First-principles data

## SiO$_{2}$(101) (α-cristobalite, 4.9 single silanols/nm²), band of the O-H stretch of OH bonded to Si (mixed with the O-H stretch of weakly hydrogen-bonded OH bonded to Si; one mode per cell) at the reacting site after the step O-SiMe3* + AlMe3 → O-AlMe2* + SiMe4 (earlier: SiMe3(NMe2) binds at O-H and loses NMe2 as HNMe2), cell area 1.6 nm²
r²SCAN+rVV10 results
remark: the product may have lower forms
d$_{avg}$ of the bonds involved in the stretching mode: 0.963 Å
Cartesian interatomic force constant along the bond: 48.8 eV/Å²
participation of the named motion in the band: 76 %

## orthorhombic HfO$_{2}$ (No. 29), defect pair of carbon replacing oxygen and fluorine replacing oxygen, charge +2, spin 1/2, on the O site with 3 Hf at a mean 2.10 Å and the O site with 3 Hf at a mean 2.10 Å, about C1 symmetry, nucleus: Hf with 7 O at 2.04 to 2.21 Å and 1 C at 2.85 Å, 2.85 Å from the atom with the most spin
DD-PBE0 on HSE06 geometries results
remark: the electron may be partly the host's own
N↑ − N↓ in the atom's Voronoi cell: 0.009 electrons